At the r2SCAN meta-GGA level, In2Ga6AsPSb6 (Imm2) shows a volume per atom of 28.4 Å³/atom.
According to r2SCAN meta-GGA, the (10-11) surface plane of Yb5Si3 (P63/mcm) (11.9-Å-thick slab) has an electron work function of 2.75 eV.
According to r2SCAN meta-GGA, AcZnAsO (P4/nmm) has an E_form of -2.09 eV atom⁻¹.
According to TASK, a sheet of Mg2Ga2S5 (P-3m1) (1-layer slab) has an average electron effective mass of 0.25 m₀.
According to HSE06 hybrid DFT, substitutional As on the Ge site in Ti2Co3Ge (P63/mmc) (1 in every 6 substituted) (remark: doubtful: it includes the strain energy of another functional's geometry) has a substitution energy of -0.60 eV.
At the HSE06 hybrid DFT level, a neutral Ni interstitial in Co5NiSe8 (I-4m2) (28-atom cell, from the pure elements) (remark: doubtful: it includes the strain energy of another functional's geometry) shows a formation enthalpy of 0.55 eV.
According to DFT (PBEsol), the (110) surface plane of ordered Ga0.2Al0.8N (I4/m) (4.6-Å-thick slab) has a CBM depth below vacuum of 3.76 eV.
According to r2SCAN meta-GGA, the (110) surface of Tl2ReCl2Br4 (C2/m) (17.2 Å film) (remark: not the ground state) has a γ_surf of 0.07 J/m2.
At the r2SCANh level, Rb2SnSb2 (C2/c) shows a theoretical maximum gap around the Fermi energy of 1.311 eV and a theoretical ε(lowest unoccupied) − ε(highest occupied) of 1.311 eV.
At the AM05 level, Ta substituting for Zr (site 3 of 3) in HfZr5P6 (C2/m) (1 in 15) shows a D(E) averaged from about 0.4 eV below to about 0.4 eV above E_F of 0.510 states/eV per atom.
At the DFT (PBEsol) level, substitutional Ni on the Rh site in MnRhSi (Pnma) (12.5% Ni-doped) shows a D(E) averaged from about 0.4 eV below to about 0.4 eV above E_F of 0.591 states/eV per atom, a near-E_F spin polarization of -26.88 %, a total spin moment m_s of the cell of 25.7 Bohr magnetons and a largest on-site spin moment of 3.244 Bohr magnetons.
According to PET-OMat-S (machine-learned potential), substitutional Zr on the Sc site in scandium dioxide (ScO2) (C2/m) (1 in every 8 substituted) has a substitution energy of -0.36 eV.
At the optPBE-vdW level, substitutional W on the Mn site in MnCo2Sn (Fm-3m) (1 in every 8 substituted) shows a D(E) averaged from about 0.4 eV below to about 0.4 eV above E_F of 0.456 states/eV per atom, a near-E_F spin polarization of 29.18 %, a total spin moment m_s of the cell of 39 Bohr magnetons and a largest on-site spin moment of 3.279 Bohr magnetons.
According to PET-MAD-S 1.6 (machine-learned potential), Cs2Pb2I3Br3 (Pmc21) has a volume per atom of 42.6 Å³/atom.
According to r2SCAN+D3(BJ), K2CdCl4 (C2/m) (remark: doubtful: it relaxed to a cell whose proportions differ from the given one's by over 8%) has a hole eff. mass (directional harmonic avg.) of 1.401 m₀.
According to HSE06 hybrid DFT, a (11-20) film of PbSnTe2 (approx. thickness: 9 Å, orientation: {110} (parent cubic basis), substitution: Se for outermost Te) has a theoretical smallest valence-to-conduction band gap at the same k-point of 1.187 eV.
At the HSE06 hybrid DFT level, MgTiPt6 (P4/mmm) shows a D(E) averaged from about 0.4 eV below to about 0.4 eV above E_F of 0.475 states/eV per atom.
At the DFT (PBEsol) level, the (100) surface plane of Cd3STe2 (Imm2) (11.1-Å-thick slab) shows a CBM depth below vacuum of 4.10 eV.
According to r2SCAN meta-GGA, TiPt (P4/mmm) has an E_form of -0.97 eV atom⁻¹.
According to r2SCAN meta-GGA, a neutral N interstitial defect in Sr4Ca3Au2 (C2/m) (relative to the pure elements, supercell of 27 atoms) has a formation enthalpy of -1.78 eV.
According to optB88-vdW, substitutional Ge on the Sn site (site 1 of 2) in SrCaSn2Te4 (P2/m) (1 in every 8 substituted) has a theoretical maximum gap around the Fermi energy of 1.163 eV and a theoretical ε(lowest unoccupied) − ε(highest occupied) of 1.163 eV.
At the r2SCAN+SOC level, the (100) surface of TiNb5 (Cmmm) (4.6 Å film) (remark: doubtful: it includes the strain energy of another functional's geometry) shows a γ_surf of 2.15 J/m2.
According to r2SCAN meta-GGA, substitutional Hf on the Co site in L10 CoPt (1 in every 16 substituted) has a substitution energy of -2.61 eV.
At the DFT (PBEsol) level, sodium ozonide (NaO3) (Imm2) shows a D(E) averaged from about 0.2 eV below to about 0.2 eV above E_F of 0.361 states/eV per atom and a mean Fermi velocity ⟨v_F⟩ of 2.107 10⁵ m/s.
According to r2SCAN-L, cadmium pyrotantalate (Cd2Ta2O7) (C2/m) has a median optical transition energy E_med of 7.959 eV.
At the DFT (PBEsol) level, CsRbAg6Te3S (Cm) shows a compression modulus of 13 GPa.
According to PET-OMat-S (machine-learned potential), substitutional Au on the Ti site in CsCl-type TiCo (1 in every 16 substituted) has a substitution energy of 0.26 eV.
According to r2SCAN meta-GGA, a neutral Li interstitial in KTaO3 (C2/m) (30-atom cell) has a theoretical maximum gap around the Fermi energy of 4.292 eV and a theoretical ε(lowest unoccupied) − ε(highest occupied) of 0.292 eV. Experiment gives undoped KTaO3 (cubic perovskite, Pm-3m) a band gap of 3.65 eV (77 K, second of two analyses of same data, Faraday effect).
According to vdW-DF-cx, substitutional Sn on the Sb site (next to 1 Au, 2 Pt and 1 Sb) in Pt3AuSb8 (R-3) (1 in every 16 substituted) has a D(E) averaged from about 0.4 eV below to about 0.4 eV above E_F of 0.281 states/eV per atom.
According to r2SCAN+D3(BJ), a sheet of SnSe2 has a CBM depth below vacuum of 5.25 eV.
At the DFT (PBEsol) level, the (10-10) surface of Ba3Se2Po (P-3m1) (4.1 Å film) shows a γ_surf of 0.64 J/m2.
At the r2SCAN meta-GGA level, substitutional Ga on the Ge site in LuCo2Ge2 (I4/mmm) (1 in every 10 substituted) shows an a-axis length of 3.886 Å, a c-axis lattice parameter of 9.968 Å, a ⟨d⟩ from the doped site to its 5 NNs of 2.362 Å and a lattice volume change on a per-atom basis of 0.189 %.